Simulation summary

1. D019 YAl$_{3}$ (P6$_{3}$/mmc), $\mathrm{Al_{i}}^{0}$ center, 24-atom cell, Al-rich: r2SCAN ΔE$_{f}$ 3.96 eV
2. LaYAl$_{2}$O$_{6}$ (R32), $\mathrm{V_{Y}}^{0}$ center, 40-atom cell, from the pure elements: PBE (remark: doubtful: it includes the strain energy of another functional's geometry) ΔE$_{f}$ 11.89 eV
3. RuC$_{2}$ (Pmmn), $\mathrm{V_{Ru}}^{0}$ center, 24-atom cell, Ru-rich: PBEsol ΔE$_{f}$ 0.59 eV
4. TiTaNbO$_{6}$ (C2/m), $\mathrm{Nb_{Ta}}^{0}$ center (site 1 of 2), 36-atom cell, from the pure elements: r2SCAN (remark: doubtful: it includes the strain energy of another functional's geometry) ΔE$_{f}$ 0.73 eV
5. CsBi (P2$_{1}$/c), $\mathrm{Cs_{i}}^{0}$ center, 32-atom cell, Cs-rich: PBE ΔE$_{f}$ 0.60 eV
6. Pb$_{2}$TeO$_{5}$ (C2/c), $\mathrm{V_{O}}^{0}$ center (site 2 of 3), 32-atom cell, from the pure elements: PBE (remark: doubtful: it includes the strain energy of another functional's geometry) ΔE$_{f}$ 1.58 eV
7. PtTe (R-3m), $\mathrm{V_{Te}}^{0}$ center, 28-atom cell, Te-rich: PET-OMat-S (machine-learned potential) ΔE$_{f}$ 1.96 eV
8. GeSi$_{2}$O$_{6}$ (C2), $\mathrm{V_{Ge}}^{0}$ center, 36-atom cell, from the pure elements: r2SCAN+rVV10 (remark: doubtful: it includes the strain energy of another functional's geometry) ΔE$_{f}$ 12.77 eV
9. Ti$_{2}$HfCN$_{2}$ (Imm2), $\mathrm{V_{Hf}}^{0}$ center, 30-atom cell, from the pure elements: PBE (remark: doubtful: it includes the strain energy of another functional's geometry) ΔE$_{f}$ 4.47 eV
10. Hg$_{6}$SSe$_{2}$Te$_{3}$ (P3m1), $\mathrm{V_{Se}}^{0}$ center (site 1 of 2), 36-atom cell, from the pure elements: r2SCAN ΔE$_{f}$ 1.51 eV
11. TaWSi$_{4}$ (Cmmm), $\mathrm{V_{Si}}^{0}$ center (next to 5 Si, 3 Ta and 2 W), 36-atom cell, from the pure elements: PBE (remark: doubtful: it includes the strain energy of another functional's geometry) ΔE$_{f}$ 2.99 eV
12. half-Heusler YAuSn, $\mathrm{Y_{Au}}^{0}$ center, 24-atom cell, from the pure elements: PBEsol (remark: doubtful) ΔE$_{f}$ 4.37 eV
13. SnGe$_{10}$Si (Pm), $\mathrm{Ge_{i}}^{0}$ center, 24-atom cell, from the pure elements: r2SCAN (remark: doubtful: it includes the strain energy of another functional's geometry) ΔE$_{f}$ 3.86 eV
14. W2As3 (C2/m), neutral W vacancy (8-fold site), 30-atom cell, As-rich: r2SCAN (remark: doubtful: it includes the strain energy of another functional's geometry) ΔE$_{f}$ 1.48 eV
15. HfAgGa$_{2}$ (P4/mmm), $\mathrm{V_{Ga}}^{0}$ center, 32-atom cell, from the pure elements: r2SCAN+rVV10 (remark: doubtful: it includes the strain energy of another functional's geometry) ΔE$_{f}$ 1.98 eV
16. WS$_{2}$, $\mathrm{V_{W}}^{0}$ center in a sheet, 36-atom cell, S-rich: PET-OMat-S (machine-learned potential) ΔE$_{f}$ 3.28 eV
17. hexagonal Ta5Si3 (P63/mcm), neutral C interstitial, 32-atom cell, Ta-rich: PBEsol ΔE$_{f}$ -3.05 eV
18. Ta$_{2}$PdS$_{6}$ (C2/m), $\mathrm{V_{S}}^{0}$ center (site 1 of 3), 27-atom cell, from the pure elements: r2SCAN+rVV10 (remark: doubtful: it includes the strain energy of another functional's geometry) ΔE$_{f}$ 2.11 eV
19. PdNiGe (P4/nmm), neutral Ni-on-Pd antisite, 24-atom cell, from the pure elements: r2SCAN+rVV10 ΔE$_{f}$ 0.84 eV
20. CsTlClI (P4mm), $\mathrm{Cs_{Tl}}^{0}$ center, 32-atom cell, from the pure elements: r2SCAN (remark: doubtful: it includes the strain energy of another functional's geometry) ΔE$_{f}$ -1.70 eV
21. Mg3Zn3Se5O (R3), neutral Zn vacancy (site 2 of 3), 24-atom cell, from the pure elements: RPBE (remark: doubtful: it includes the strain energy of another functional's geometry) ΔE$_{f}$ 2.90 eV
22. Ga4Se3S (P3m1), neutral S vacancy, 32-atom cell, from the pure elements: PET-MAD-S 1.6 (machine-learned potential) (remark: doubtful: it includes the strain energy of another functional's geometry) ΔE$_{f}$ 3.66 eV
23. Cd3Hg3Se2Te4 (P3m1), neutral Hg vacancy (site 2 of 3), 36-atom cell, from the pure elements: PBE (remark: doubtful) ΔE$_{f}$ 1.99 eV
24. Mg5Pb (R32), neutral Pb vacancy, 24-atom cell, Mg-rich: SevenNet-l3i5 (machine-learned potential) ΔE$_{f}$ 0.73 eV